Calculations on La2MgAl3 (P63/mmc) with r²SCAN yield a rigidity modulus of 47.3 GPa, a modulus of elasticity of 113 GPa, a Poisson's ratio σ of 0.20, a volumetric mass density of 4.49 g/cm^3, a bulk modulus of elasticity of 62.3 GPa and an elastic anisotropy index Aᵁ of 0.01.

Calculations on LaIn3Te4 (R-3m) with r2SCAN+rVV10 yield a rigidity modulus of 13.7 GPa, a modulus of elasticity of 36.5 GPa, a Poisson's ratio σ of 0.33, a volumetric mass density of 6.25 g/cm^3, a bulk modulus of elasticity of 36.0 GPa and an elastic anisotropy index Aᵁ of 0.90.

Calculations on V5GaGe2 (#140) with r²SCAN yield a rigidity modulus of 102 GPa, a modulus of elasticity of 246 GPa, a Poisson's ratio σ of 0.21, a volumetric mass density of 7.00 g/cm^3, a bulk modulus of elasticity of 140 GPa and an elastic anisotropy index Aᵁ of 0.11.

Calculations on Ca2InSbAs (P21/m) with r2SCAN+rVV10 yield a rigidity modulus of 28.5 GPa, a modulus of elasticity of 71.7 GPa, a Poisson's ratio σ of 0.26, a volumetric mass density of 4.78 g/cm^3, a bulk modulus of elasticity of 49.4 GPa and an elastic anisotropy index Aᵁ of 0.26.

Calculations on K3BaCu7S6 (C2/m) with r²SCAN yield a rigidity modulus of 21.9 GPa, a modulus of elasticity of 55.8 GPa, a Poisson's ratio σ of 0.27, a volumetric mass density of 4.08 g/cm^3, a bulk modulus of elasticity of 40.5 GPa and an elastic anisotropy index Aᵁ of 0.54.

Calculations on Pt5Ag2Zn (I4/mmm) with r²SCAN yield a rigidity modulus of 56.1 GPa, a modulus of elasticity of 154 GPa, a Poisson's ratio σ of 0.37, a volumetric mass density of 16.9 g/cm^3, a bulk modulus of elasticity of 195 GPa and an elastic anisotropy index Aᵁ of 0.67.

Calculations on Zr2Co3Al (P63/mmc) with r²SCAN yield a rigidity modulus of 52.0 GPa, a modulus of elasticity of 138 GPa, a Poisson's ratio σ of 0.33, a volumetric mass density of 7.37 g/cm^3, a bulk modulus of elasticity of 134 GPa and an elastic anisotropy index Aᵁ of 2.0.

Calculations on Ti6GaSi (#187) with r²SCAN yield a rigidity modulus of 38.8 GPa, a modulus of elasticity of 106 GPa, a Poisson's ratio σ of 0.37, a volumetric mass density of 5.06 g/cm^3, a bulk modulus of elasticity of 133 GPa and an elastic anisotropy index Aᵁ of 4.9.

Calculations on Ba5Zn2(BO3)4F2 (#15) with r²SCAN yield a rigidity modulus of 26.8 GPa, a modulus of elasticity of 71.2 GPa, a Poisson's ratio σ of 0.33, a volumetric mass density of 5.00 g/cm^3, a bulk modulus of elasticity of 67.6 GPa and an elastic anisotropy index Aᵁ of 0.54.

With r²SCAN, we obtain for Pd4Ge3Si (#6) a rigidity modulus of 55.6 GPa, a modulus of elasticity of 147 GPa, a Poisson's ratio σ of 0.33, a volumetric mass density of 8.82 g/cm^3, a bulk modulus of elasticity of 142 GPa and an elastic anisotropy index Aᵁ of 1.2.

With r²SCAN, we obtain for Ni5Al2Ge (I4/mmm) a rigidity modulus of 71.6 GPa, a modulus of elasticity of 191 GPa, a Poisson's ratio σ of 0.33, a volumetric mass density of 7.63 g/cm^3, a bulk modulus of elasticity of 190 GPa and an elastic anisotropy index Aᵁ of 2.9.

With r²SCAN, we obtain for Na4Cr2O8·3H2O (Fdd2) a rigidity modulus of 18.0 GPa, a modulus of elasticity of 46.1 GPa, a Poisson's ratio σ of 0.28, a volumetric mass density of 2.49 g/cm^3, a bulk modulus of elasticity of 34.4 GPa and an elastic anisotropy index Aᵁ of 0.39.